An O atom (bonded to 3 Ga at 1.84 to 1.97 Å) (the lower in coupling of 2 such) in non-crystalline Ga₂O₃ (sample 7, generated by quenching, no defect introduced) was studied in LAK on r2SCAN geometries (remark: such values missed their lab check; a learned potential made the glass), where its C_Q(¹⁷O) equals 5.17 MHz.
Within HSE06, Mo on Mg's site in MgZnO2 in Pmc21 (an ordered alloy) (remark: a less sure level) is found to have a ZPL position for electron capture by a center of charge +3 of 2.63 eV, a Franck–Condon shift for electron capture at charge +3 of 1.19 eV, an average phonon energy ⟨ħω⟩ for electron trapping at a defect of charge +3 of 86 meV, a lower-bound estimate of the Huang–Rhys parameter S for electron trapping in charge state +3 of 13.8, a classical energy barrier to non-radiative electron capture by the defect in charge state +3 of 0.44 eV and a luminescence band maximum for radiative capture of an electron by the defect with charge +3 of 1.45 eV.
The reaction 1/2 Br2(g) → Br(surface) on initially bare Rh(111), after adsorbing 4.0 Br per nm² (0.75 nm² cell) was studied in r2SCAN+rVV10 (remark: this method missed its lab check; r2SCAN+rVV10's magnetism here may be an artefact), where its avg. reaction energy, zero to current coverage equals -2.41 eV and its avg. reaction energy, initial coverage 1.3 nm⁻², final coverage as stated equals -2.40 eV.
Randomly distributed Al vacancies in ruthenium aluminide in Pm3̄m, No. 221 (6% of Al sites or 2.8 defects per 100 total sites, initial magnetic moments parallel) was studied in LDA on PBEsol geometries (remark: relaxed without spin), where its average magnitude of the atomic magnetic moments equals 0.00 μB and its highest absolute value of the atom-resolved magnetic moments m_i equals 0.01 μB.